- cubic diamond (carbon), Ca at a substitutional site, [defect] = 1×10²⁰ cm⁻³, q = -2, ignoring scattering from mobile carriers: HSE06 (partly with r2SCAN force constants) + T-matrix and Boltzmann transport (remark: the same calculation in r2SCAN missed its lab check on dopants that give free carriers; from a small supercell, whose images affect the defect strongly) mode-averaged phonon-defect scattering rate at 4 THz with only the interatomic force constants (IFCs) perturbed 15 ns⁻¹, mode-averaged phonon-defect scattering rate at 6 THz with only the interatomic force constants (IFCs) perturbed 1200 ns⁻¹, mode-averaged phonon-defect scattering rate at 8 THz with only the interatomic force constants (IFCs) perturbed 72 ns⁻¹, mode-averaged phonon-defect scattering rate at 12 THz with only the interatomic force constants (IFCs) perturbed 68 ns⁻¹, mode-averaged phonon-defect scattering rate at 16 THz with only the interatomic force constants (IFCs) perturbed 150 ns⁻¹, mode-averaged phonon-defect scattering rate at 24 THz with only the interatomic force constants (IFCs) perturbed 130 ns⁻¹